DFT results

HSE predicts that sulfur incorporated on the oxygen sublattice (SO) in bixbyite In2O3 (lowest-energy configuration for each charge state) (remark: not checked against measurements) has a Fermi level above EV at which the stable charge state changes between +2 and 0, for a hydrostatic volume change of -1.5% of 1.536 eV, a Fermi level above EV at which the stable charge state changes between +2 and 0, for a hydrostatic volume change of +1.5% of 1.559 eV, a (+2/0) transition level above the valence band maximum under -2% biaxial (001) in-plane strain, for the lowest-energy orientation of 1.606 eV, a (+2/0) transition level above the valence band maximum under +2% biaxial (001) in-plane strain, for the lowest-energy orientation of 1.592 eV, a (+2/0) charge transition level above the VBM at -1% strain under uniaxial stress along [110], most favorable defect orientation of 1.557 eV and a (+2/0) charge transition level above the VBM at +1% strain under uniaxial stress along [110], most favorable defect orientation of 1.548 eV.
r²SCAN predicts that an O atom (neighbours Ga at 1.91 Å (which has 5 O), Zn at 2.08 Å (4 O), In at 2.16 Å (6 O), In at 2.17 Å (6 O)) in a-InGaZnO (In:Ga:Zn = 2:2:1) (defect-free, melt-quenched sample 7) (remark: not checked against measurements; a learned potential made the glass) has an initial-state chemical shift of the O 1s binding energy from its mean in the defect-free film of -0.04 eV.
B2GP-PLYP-D3(BJ)//ωB97X-D3(BJ) predicts that the gas-phase dissociative electron attachment e⁻ + CF3COF → CF3 + FCO⁻ (much stretched) (parent molecule: trifluoroacetyl fluoride) (remark: not checked against measurements) has a thermochemical reaction threshold ΔE(0 K) of 1.41 eV.
HSE gives the H interstitial near the interface between HfO2/SiO2 and Si0.75Ge0.25(001) strained to Si (1.6 Å into the amorphous SiO2 from interface 4, the lower (001) face of Si0.75Ge0.25 against SiO2, bonded to 1 O at charge +1, bonded to 1 Si at charge -1) (remark: one site in one model; shallow levels aren't counted; probably a metastable form) an equilibrium trap charge state with the Fermi level at Ev of Si0.75Ge0.25 of 1 e and a q(EF = E_CBM), Si0.75Ge0.25 of -1 e.
RPBE on rescaled r2SCAN geometries predicts that a freestanding 0.62 nm (111) film of NiSi2 (Fm-3m) (6 atomic layers thick, terminated on each side by Si 0.78 Å above the next Ni plane before relaxation, ordered top-side N adsorption at 8×10¹⁴ atoms/cm², [10-1] transport at 300 K) (remark: not checked against measurements) has a ballistic-limit G/W of 3.43 G₀/nm, a specific ballistic conductance Gb/A of 0.420 ×10¹⁵ S/m², a (G_bal/A)/(G_bal/A)_bulk of 0.706 and a σ/σ_bulk (same constant τ) of 0.409.
RPBE gives the (211) twin boundary in θ-CuAl2 (remark: not checked against measurements) a grain boundary energy of 0.264 J m⁻².
PBEsol on r2SCAN+rVV10 geometries predicts that the 180° domain wall on the (10-10) plane in wurtzite Al0.750Lu0.250N (zigzag IDB*, single disorder realization, 216 sites) (remark: not checked against measurements) has a σDW of 141 mJ/m² and a mean energy barrier for one-step propagation of a planar domain wall of 370 mJ/m².
harmonic transition-state theory on RPBE//rev-vdW-DF2 gives the elementary step cyclo[CH(SiI3)CHCHCHCH]* → cyclo[CH(SiI2)CHCHCHCH]* + I* on the Co/Si-terminated CoSi(100) surface (remark: a bond is so stretched that an adsorbate may be little more than its pieces; the barrier may be too low, as DFT didn't follow the whole path) a 300 °C reverse rate constant per site at unit coverages, log10(k/s⁻¹) of -3.2.
optB88-vdW//r2SCAN+rVV10 gives the reaction HfCl4 → HfCl3* + Cl* at a full inhibitor layer of butanethiol (bound by BuSH + OH* → C4H9S* + H2O; 5.2 per nm²) on a-InGaZnO4 (6.9 OH/nm²) (slab cell with a surface area of 1.16 nm²) (remark: not checked against measurements; a surface atom is drawn up, over an unknown barrier; in the adsorbed product the ligand only bridges to the surface; one patch of a glass that a learned potential made; the slab has a lower form) a reaction energy from the separated reactants to the adsorbed products of -0.18 eV.
rev-vdW-DF2 predicts that CHCC surface species on an Al3Ti(110) slab with aluminum termination (remark: this method missed its lab check) has an E_form using CH4 gas and H2 gas as references of 4.06 eV.
r2SCAN+rVV10//rev-vdW-DF2 predicts that SiH4* decomposition to SiH3* + H* on the Si termination of C49-TiSi2(021) in the a < c < b cell setting (remark: the same calculation in rev-vdW-DF2 missed its lab check) has a forward barrier Ea,fwd, referenced to the adsorbed reactant of 0.06 eV and an energy of the activated complex relative to the reactant in the gas phase of -0.16 eV.
LAK with a full core hole on r2SCAN geometries gives an O atom (neighbours In at 2.03 Å (which has 4 O), In at 2.11 Å (6 O), In at 2.11 Å (6 O)) in a-InGaZnO (In:Ga:Zn = 3:1:1) (pristine structure from quench run 3, 1 eV line broadening, absolute energy scale set by the measured peak of ZnO) (remark: such values missed their lab check; a learned potential made the glass) an O K-edge absorption threshold (taken at a cross-section of 0.25 Mb) of 531.16 eV, a centre of gravity of the oxygen K-edge X-ray absorption spectrum over 528–548 eV of 538.10 eV, an O K-edge NEXAFS peak position (1st of 4) of 533.1 eV, an E_peak (O K-edge XAS, 2nd of 4 peaks) of 535.5 eV, a photon energy at the 3rd of 4 O K-edge absorption maxima of 537.4 eV and a photon energy of the 4th of 4 absorption maxima at the oxygen K edge of 546.4 eV.
transition-state theory on rev-vdW-DF2//r2SCAN+rVV10 gives aniline adsorbed on low-cristobalite SiO2(101) carrying 4.9 Si-H moieties per nm² (1.63 nm² supercell, gas pressure 10 Pa) (remark: not checked against measurements) a common logarithm of the fraction of sites occupied by the intact molecule at equilibrium at 250 °C, disregarding reactions of -9.2.
RPBE on rescaled r2SCAN geometries gives a freestanding 0.64 nm (100) film of TiN (Fm-3m) (3-atomic-layer slab, ordered H adsorption on the top side at a coverage of 5.6 × 10¹⁴ atoms/cm², conduction along [001] at 300 K) (remark: not checked against measurements) a ballistic-limit G/W of 7.02 G₀/nm, a specific ballistic conductance Gb/A of 0.848 ×10¹⁵ S/m², a (G_bal/A)/(G_bal/A)_bulk of 0.772, a σ/σ_bulk (same constant τ) of 0.673 and a ballistic conductance relative to the clean film along the same crystal direction of 0.804.
rev-vdW-DF2 gives H adatom overlayer on Si-terminated WSi2(112) (tetragonal phase) (lateral cell area: 1.24 nm²) (remark: the surface itself rearranges) a work function Φ at 19.3 nm⁻² of 4.79 eV and a Bader net charge per adsorbed species (mean) at 19.3/nm² of -0.55 e.
PBE0-D3(BJ) predicts that gaseous SeCl(NiPr2) has a molecular dipole of 3.59 D, an energy of the highest occupied molecular orbital of -6.45 eV, a computed E_gap (HOMO-LUMO) of 4.79 eV, a zero-point energy (ZPE) of 516.9 kJ/mol, a S°(298 K) of 458 J/(mol K) and a harmonic frequency of the strongest IR band of 3132 cm-1.
HSE gives NP-LaPtSn (r2SCAN-relaxed structure, b < a < c) a resistivity–mean free path product for transport along a, constant-λ approximation of 33.1 ×10⁻¹⁶ Ω m², a b-axis ρ₀λ figure of merit in the constant-mean-free-path approximation of 12.9 ×10⁻¹⁶ Ω m², a ρλ along the c axis at constant λ of 30.0 ×10⁻¹⁶ Ω m² and a ρλ product (constant mean free path, from the direction-averaged conductivity) of 21.3 ×10⁻¹⁶ Ω m².
RPBE//rev-vdW-DF2 predicts that the reaction (Cp)* → CHCHCHCHCH* on Si-terminated CoSi2(111) has a forward barrier Ea,fwd, referenced to the adsorbed reactant of 1.00 eV.
ωB97M-V//ωB97X-D3(BJ) gives the gas-phase dissociation WF6(SMe2)⁺ (in loosely held pieces) → WF5(SMe2) + F⁺ (remark: not checked against measurements) a 0 K dissociation energy of 12.73 eV.
r²SCAN gives an O atom (bonded to 2 Ga and 1 Zn; 3.22 Å from the defect) at an O vacancy holding one H (charge -1; as H on metal; the missing O was bonded to 2 Ga and 1 Zn; nearest metals Ga at 1.3 Å, Ga at 2.0 Å, Zn at 2.1 Å, Ga at 3.1 Å and Ga at 3.3 Å) in amorphous Ga-Zn oxide (Ga:Zn = 2:1) (remark: not checked against measurements; a learned potential made the glass; metals trap two of the electrons, and in HSE06 such forms are almost never as stable as charge +1; without the cell's charged background, about 0.2 eV higher per unit of positive charge; with the core hole its sign may differ) an initial-state chemical shift of the O 1s binding energy from its mean in the defect-free film of -0.35 eV and an initial-state O 1s core-level binding energy shift relative to the same atom in the defect-free structure of -0.37 eV.
r2SCAN + T-matrix and Boltzmann transport predicts that Zn on Si's site in 4H-SiC (P63mc) (4H polytype, hexagonal (h) Si site, neutral, 2 unpaired electrons, 1e20 defects/cm³, averaged over directions) (remark: this method missed its lab check; leaves out scattering by the defect's spin or reorientation; rough, as its electronic state depends on the k-points) has a 200 K lattice thermal conductivity of 289 W/m·K, a 400 K lattice thermal conductivity of 127 W/m·K and a 600 K lattice thermal conductivity of 87.6 W/m·K.
CCSD(T)//ωB97X-D3(BJ) gives the gas-phase dissociative ionization e⁻ + SiHMe2 → SiHMe + CH3⁺ + 2 e⁻ (remark: not checked against measurements) a thermochemical reaction threshold ΔE(0 K) of 12.50 eV.
ωB97M-V/SMD//B3LYP-D4 predicts that the first transition state of B-N bond breaking in the wet etching of SiBN by aqueous HF2⁻ (cluster model B(OH)2-NHSiH3) (3 further explicit waters, etchant at 1 mol/L, associative path; at this point: B-F forms and H transfer) has a Wiberg bond index of the B–N bond to the leaving group of 0.98, a charge of the central B in Knizia's intrinsic atomic orbital scheme of 0.86 e, a leaving-nitrogen IAO charge of -1.03 e and a Wiberg bond index (WBI) for the incipient B–F bond of 0.26.
PBEsol + Boltzmann transport with a constant mean free path gives Y2Ni2Sn (Immm) (r2SCAN structure, axes a < b < c) (remark: not checked against measurements) an orbital magnetoresistance with the field perpendicular to the current (three-axis average, field × mean free path = 100 T nm) of 1.6 %, an orbital magnetoresistance with the field perpendicular to the current (three-axis average, field × mean free path = 1000 T nm) of 48 %, an orbital contribution to the longitudinal magnetoresistance at Bλ = 100 T nm, averaged over x, y and z of 0.65 % and an orbital contribution to the longitudinal magnetoresistance at Bλ = 1000 T nm, averaged over x, y and z of 15 %.
RPBE//r2SCAN+rVV10 predicts that the reaction SbH3(g) → SbH2* + H* (dissociative adsorption) at neighbouring atoms of two dimers in one row (bare Ge and bare Ge) on 2×1 reconstruction of the clean Si(001) surface (lateral cell area of 2.36 nm²) (remark: not checked against measurements) has a reaction energy ΔE, separated reactants → product of -0.99 eV.
r2SCAN+rVV10 gives B interstitial inside the layer of free-standing monolayer 2H-MoSe2 (remark: such values missed their lab check) a (+1/0) charge transition level above the VBM of 0.54 eV, a (+1/0) charge transition level below the CBM of 1.03 eV, a charge-state transition energy E(+1/0) on the absolute vacuum scale of -5.04 eV, a (0/-1) charge transition level above the VBM of 1.15 eV, a (0/-1) charge transition level below the CBM of 0.42 eV and a charge-state transition energy E(0/-1) on the absolute vacuum scale of -4.43 eV.
ωB97M-V/SMD//B3LYP-D4 gives the transition state in the aqueous cleavage of the Si-C bond of Si(CH3)2(OH)-CH3 (a cluster model of a low-k organosilicate) by F⁻ (3 further explicit waters, etchant at 1 mol/L, direct path with no adduct; at this point: Si-F forms, Si-C breaks and H transfer) a Wiberg bond index of the Si–C bond to the leaving group of 0.23, a charge of the central Si in Knizia's intrinsic atomic orbital scheme of 1.69 e, a leaving-carbon IAO charge of -0.99 e and a Wiberg bond index (WBI) for the incipient Si–F bond of 0.50.
rev-vdW-DF2 predicts that Mo(HCl)(NH)Cl adsorbed on Mo/N-terminated β-Mo2N(001) (remark: some starts fell apart, so it may be short-lived) has a N–H bond length in the adsorbate of 1.02 Å.
rev-vdW-DF2 gives the surface reaction Zn(C2H5)2F_ads → Zn(C2H5)F_ads + C2H5_ads over W(110) (remark: this method missed its lab check; an adsorbate has partly split) a forward barrier Ea,fwd, referenced to the adsorbed reactant of 0.07 eV.
a collision-limit estimate on PBE0-D3(BJ) predicts that the gas-phase reaction [ZnH(SH)]2 → 2 ZnH(SH) (remark: not checked against measurements) has a common logarithm of an upper bound on the high-pressure-limit rate constant in s⁻¹ at 200 °C of 8.0, a common logarithm of an upper bound on the high-pressure-limit rate constant in s⁻¹ at 300 °C of 9.6 and a common logarithm of an upper bound on the high-pressure-limit rate constant in s⁻¹ at 400 °C of 10.8.
r²SCAN predicts that iridium in an interstitial position (Ir_i) in wurtzite GaN (lowest-energy configuration for each charge state) (remark: not checked against measurements) has a (+1/0) charge transition level above the VBM of 1.68 eV, a pressure coefficient of the energy separation from the VBM up to the (+1/0) level of 4 meV/GPa and a pressure coefficient of EC − ε(+1/0) of 32 meV/GPa.
scalar-relativistic r2SCAN gives an isolated pair of neutral Ne and Hg atoms (lowest electronic state found, relative to the separate atoms) (remark: not checked against measurements) an interaction energy at a separation of 1.2 Å of 44.05 eV, an interaction energy at a separation of 1.3 Å of 28.80 eV, an interaction energy at a separation of 1.4 Å of 18.98 eV, an interaction energy at a separation of 1.5 Å of 12.63 eV, an interaction energy at a separation of 1.6 Å of 8.481 eV and an interaction energy at a separation of 1.8 Å of 3.929 eV.